Q: What does DD-RSH-CAM give for Ir_Ga in cubic ordered Ga0.75Al0.25P (space group P-43m, No. 215) (an ordered alloy) (remark: a lower state may be missing)?
A: The ZPL (e⁻ capture at q = +1) is 1.62 eV, the reorganisation energy λ for electron capture by a centre of charge +1 is 0.25 eV, the average phonon energy for electron capture in charge state +1 is 29 meV, the lower bound on the HR factor for electron capture at charge +1 is 8.5, the classical electron capture barrier for charge state +1 is 1.91 eV and the peak emission energy Eem for electron capture at charge +1 (if radiative) is 1.37 eV.

Q: What does r²SCAN+rVV10 with HSE06 band edges give for Cr_Ge in triclinic ordered GeSe0.25S0.75 (space group P-1, No. 2) (an ordered alloy, on the 2i site with 2 S + 1 Se neighbours at a mean 2.48 Å) (remark: this method missed its lab check on levels)?
A: The ZPL position for hole capture by a center of charge -1 is 1.25 eV, the relaxation energy for hole capture in charge state -1 is 0.28 eV, the average phonon energy for hole capture in charge state -1 is 24 meV, the lower bound on the HR factor for hole capture at charge -1 is 11.8, the classical energy barrier for hole capture by multiphonon emission at charge -1 is 0.84 eV and the luminescence band width at 300 K for capture of a hole by the defect with charge -1 is 0.29 eV.

Task: estimate the r²SCAN+rVV10 with HSE06 band edges result for As_i in cubic ordered Mg0.75Cd0.25Te (space group P-43m, No. 215) (an ordered alloy) (remark: a lower state may be missing; a charge may not be stable).
Answer: ZPL position for hole capture by a center of charge 0 1.38 eV and relaxation energy for hole capture in charge state 0 1.17 eV

Q: What does r²SCAN with HSE06 band edges give for Ru_i in rhombohedral lanthanum aluminate (space group R-3c, No. 167) (remark: a lower state may be missing)?
A: The ZPL position for hole capture by a center of charge 0 is 2.89 eV, the relaxation energy for hole capture in charge state 0 is 0.88 eV, the average phonon energy for hole capture in charge state 0 is 73 meV, the lower bound on the HR factor for hole capture at charge 0 is 12.1, the classical energy barrier for hole capture by multiphonon emission at charge 0 is 1.15 eV and the luminescence band width at 300 K for capture of a hole by the defect with charge 0 is 0.63 eV.

Q: What does HSE06 give for Pd_Al in cubic ordered AlSb0.75As0.25 (space group P-43m, No. 215) (an ordered alloy)?
A: The ZPL (e⁻ capture at q = 0) is 0.80 eV, the reorganisation energy λ for electron capture by a centre of charge 0 is 0.17 eV, the average phonon energy for electron capture in charge state 0 is 22 meV, the lower bound on the HR factor for electron capture at charge 0 is 7.9, the classical electron capture barrier for charge state 0 is 0.57 eV and the peak emission energy Eem for electron capture at charge 0 (if radiative) is 0.63 eV.

Task: estimate the HSE06 result for Re_W in monoclinic tungsten trioxide (WO3) (space group P2_1/c, No. 14) (remark: not converged with the cell's size; a lower state may be missing; a charge may not be stable).
Answer: ZPL position for hole capture by a center of charge 0 2.57 eV, relaxation energy for hole capture in charge state 0 0.82 eV, average phonon energy for hole capture in charge state 0 80 meV, lower bound on the HR factor for hole capture at charge 0 10.1, classical energy barrier for hole capture by multiphonon emission at charge 0 0.95 eV and luminescence band maximum for radiative capture of a hole by the defect with charge 0 1.76 eV

Task: estimate the HSE06 result for Mn_i in triclinic ordered GeSe0.75S0.25 (space group P-1, No. 2) (an ordered alloy) (remark: a lower state may be missing; a charge may not be stable; this method missed its lab check on levels).
Answer: ZPL position for hole capture by a center of charge +1 0.89 eV and relaxation energy for hole capture in charge state +1 0.72 eV

Task: estimate the DD-RSH-CAM result for Re_Mg in tetragonal ordered Mg0.5Zn0.5Se (space group P-4m2, No. 115) (an ordered alloy).
Answer: ZPL position for hole capture by a center of charge 0 1.73 eV, relaxation energy for hole capture in charge state 0 0.46 eV, average phonon energy for hole capture in charge state 0 24 meV, lower bound on the HR factor for hole capture at charge 0 19.4, classical energy barrier for hole capture by multiphonon emission at charge 0 0.86 eV and luminescence band maximum for radiative capture of a hole by the defect with charge 0 1.27 eV

Task: estimate the r²SCAN with HSE06 band edges result for Pb_C in orthorhombic silicon carbodiimide nitride (Si2CN4) (space group Aea2, No. 41).
Answer: ZPL (e⁻ capture at q = 0) 3.13 eV, reorganisation energy λ for electron capture by a centre of charge 0 1.68 eV and FWHM at 300 K of the luminescence from electron capture by a centre of charge 0 0.81 eV

Task: estimate the HSE06 result for Nb_B in zinc-blende boron phosphide (remark: a charge may not be stable).
Answer: ZPL (e⁻ capture at q = +1) 1.35 eV

Task: estimate the HSE06 result for Ni_i in cubic ordered ZnSe0.25S0.75 (space group P-43m, No. 215) (an ordered alloy) (remark: a lower state may be missing; this method missed its lab check on levels).
Answer: ZPL position for hole capture by a center of charge 0 2.15 eV, relaxation energy for hole capture in charge state 0 0.50 eV, average phonon energy for hole capture in charge state 0 23 meV, lower bound on the HR factor for hole capture at charge 0 21.8, classical energy barrier for hole capture by multiphonon emission at charge 0 1.34 eV and luminescence band maximum for radiative capture of a hole by the defect with charge 0 1.65 eV

Task: estimate the r²SCAN with HSE06 band edges result for Mn_Ba in rhombohedral barium titanate (space group R3m, No. 160) (remark: this method missed its lab check on levels).
Answer: ZPL (e⁻ capture at q = +2) 3.16 eV, reorganisation energy λ for electron capture by a centre of charge +2 2.22 eV, average phonon energy for electron capture in charge state +2 51 meV, classical electron capture barrier for charge state +2 0.10 eV and FWHM at 300 K of the luminescence from electron capture by a centre of charge +2 0.91 eV

Task: estimate the r²SCAN+rVV10 with HSE06 band edges result for Fe_Ga in tetragonal ordered Ga0.5Al0.5Sb (space group P-4m2, No. 115) (an ordered alloy) (remark: this method missed its lab check on levels).
Answer: ZPL (e⁻ capture at q = 0) 0.57 eV, reorganisation energy λ for electron capture by a centre of charge 0 0.06 eV and FWHM at 300 K of the luminescence from electron capture by a centre of charge 0 0.13 eV

Q: What does HSE06 give for Pb_In in tetragonal ordered In0.5Al0.5P (space group P-4m2, No. 115) (remark: this method missed its lab check on levels)?
A: The ZPL position for hole capture by a center of charge 0 is 1.51 eV, the relaxation energy for hole capture in charge state 0 is 0.28 eV, the average phonon energy for hole capture in charge state 0 is 37 meV, the lower bound on the HR factor for hole capture at charge 0 is 7.6, the classical energy barrier for hole capture by multiphonon emission at charge 0 is 1.33 eV and the luminescence band maximum for radiative capture of a hole by the defect with charge 0 is 1.22 eV.

Q: What does HSE06 give for Ag_Hf in zircon-type hafnium silicate?
A: The ZPL position for hole capture by a center of charge -3 is 3.91 eV, the relaxation energy for hole capture in charge state -3 is 0.94 eV, the average phonon energy for hole capture in charge state -3 is 82 meV, the lower bound on the HR factor for hole capture at charge -3 is 11.4, the classical energy barrier for hole capture by multiphonon emission at charge -3 is 2.36 eV and the luminescence band maximum for radiative capture of a hole by the defect with charge -3 is 2.97 eV.

Task: estimate the DD-RSH-CAM result for vanadium (V, which isn't a vacancy) on Zr's site in ZrSiO4 (space group I41/amd) (remark: this method missed its lab check on levels).
Answer: ZPL (e⁻ capture at q = 0) 5.49 eV, reorganisation energy λ for electron capture by a centre of charge 0 1.47 eV, average phonon energy for electron capture in charge state 0 73 meV, lower bound on the HR factor for electron capture at charge 0 20.2, classical electron capture barrier for charge state 0 2.75 eV and peak emission energy Eem for electron capture at charge 0 (if radiative) 4.02 eV

Task: estimate the DD-RSH-CAM result for Cd_Mo in 2H-molybdenum diselenide (remark: a charge may not be stable).
Answer: ZPL position for hole capture by a center of charge -2 1.10 eV, relaxation energy for hole capture in charge state -2 0.03 eV, luminescence band maximum for radiative capture of a hole by the defect with charge -2 1.06 eV and luminescence band width at 300 K for capture of a hole by the defect with charge -2 0.09 eV

Task: estimate the r²SCAN with HSE06 band edges result for Pt_Mg in orthorhombic ordered Mg0.5Zn0.5O (space group Pmc2_1, No. 26) (an ordered alloy).
Answer: ZPL position for hole capture by a center of charge 0 2.14 eV, relaxation energy for hole capture in charge state 0 0.95 eV, average phonon energy for hole capture in charge state 0 42 meV, classical energy barrier for hole capture by multiphonon emission at charge 0 0.37 eV and luminescence band width at 300 K for capture of a hole by the defect with charge 0 0.57 eV

Task: estimate the r²SCAN with HSE06 band edges result for Mn_i in cubic ordered Mg0.125Zn0.875Se (space group F-43m, No. 216) (an ordered alloy) (remark: a lower state may be missing).
Answer: ZPL position for hole capture by a center of charge +1 1.82 eV, relaxation energy for hole capture in charge state +1 0.85 eV, average phonon energy for hole capture in charge state +1 20 meV, lower bound on the HR factor for hole capture at charge +1 43.5, classical energy barrier for hole capture by multiphonon emission at charge +1 0.28 eV and luminescence band width at 300 K for capture of a hole by the defect with charge +1 0.50 eV

Task: estimate the HSE06 result for vanadium (V, which isn't a vacancy) on In's site in InAl3As4 (space group P-43m) (an ordered alloy) (remark: this method missed its lab check on levels).
Answer: ZPL position for hole capture by a center of charge -1 1.51 eV, relaxation energy for hole capture in charge state -1 0.19 eV, average phonon energy for hole capture in charge state -1 31 meV, lower bound on the HR factor for hole capture at charge -1 6.0, classical energy barrier for hole capture by multiphonon emission at charge -1 2.37 eV and luminescence band maximum for radiative capture of a hole by the defect with charge -1 1.32 eV

Task: estimate the HSE06 result for Sb_Ga in cubic ordered Ga0.25Al0.75P (space group P-43m, No. 215) (an ordered alloy).
Answer: ZPL position for hole capture by a center of charge +1 1.18 eV, relaxation energy for hole capture in charge state +1 0.25 eV, average phonon energy for hole capture in charge state +1 41 meV, lower bound on the HR factor for hole capture at charge +1 6.1, classical energy barrier for hole capture by multiphonon emission at charge +1 0.86 eV and luminescence band maximum for radiative capture of a hole by the defect with charge +1 0.93 eV

Task: estimate the r²SCAN+rVV10 with HSE06 band edges result for W_Pb in rock-salt lead selenide (remark: a charge may not be stable; this method missed its lab check on levels).
Answer: ZPL position for hole capture by a center of charge +1 0.40 eV, relaxation energy for hole capture in charge state +1 0.20 eV, average phonon energy for hole capture in charge state +1 16 meV, lower bound on the HR factor for hole capture at charge +1 12.5 and classical energy barrier for hole capture by multiphonon emission at charge +1 0.05 eV

Q: What does DD-RSH-CAM give for C_i in tetragonal ordered AlSb0.5As0.5 (space group P-4m2, No. 115) (an ordered alloy) (remark: a lower state may be missing; this method missed its lab check on levels)?
A: The ZPL position for hole capture by a center of charge -1 is 0.97 eV, the relaxation energy for hole capture in charge state -1 is 0.38 eV, the average phonon energy for hole capture in charge state -1 is 34 meV, the classical energy barrier for hole capture by multiphonon emission at charge -1 is 0.23 eV, the luminescence band maximum for radiative capture of a hole by the defect with charge -1 is 0.59 eV and the luminescence band width at 300 K for capture of a hole by the defect with charge -1 is 0.35 eV.

Task: estimate the r²SCAN+rVV10 with HSE06 band edges result for Br_Te in alpha-molybdenum ditelluride (remark: this method missed its lab check on levels).
Answer: ZPL position for hole capture by a center of charge 0 1.00 eV, relaxation energy for hole capture in charge state 0 0.12 eV, average phonon energy for hole capture in charge state 0 22 meV, lower bound on the HR factor for hole capture at charge 0 5.4, classical energy barrier for hole capture by multiphonon emission at charge 0 1.70 eV and luminescence band width at 300 K for capture of a hole by the defect with charge 0 0.19 eV